tetragonal TaW5Mo4 (space group P4/mmm), +3% (001) biaxial strain by PBEsol+DMFT -> largest persistent d-electron local moment in the paramagnet 0.046 μ_B, maximum short-time (τ = 0) d-shell moment 1.726 μ_B, mass enhancement m*/m 1.036
monoclinic C4H3As3 (space group Pc) by r²SCAN+D4 (remark: doubtful) -> hole eff. mass (directional harmonic avg.) 2.962 m0